Computed values

compound	symmetry	case	functional	nearest-neighbor distance of H at the dislocation core, charge state -1 [Å]	Löwdin charge on H at the dislocation core in charge state -1 [e]	distance r from the core center, most stable site, charge state -1 [Å]	Voronoi excess volume, before segregation, of its most favourable core site at charge -1 [%]
cubic ZnTe	F-43m	interstitial H at the perfect screw dislocation, 1/2⟨110⟩ Burgers vector, ⟨110⟩ line direction, most stable core configuration found, defect spacing 17.3 Å along the line	r²SCAN	1.65	-0.63	1.6	5.9
AlAs	F-43m	interstitial H at the As core of the 90° Shockley partial, Burgers vector 1/6⟨112⟩, line along ⟨110⟩, glide plane (111), core structure: glide set, with the double-period reconstruction, one defect per 16.1 Å of line	r²SCAN	1.53	-0.01	1.8	2.2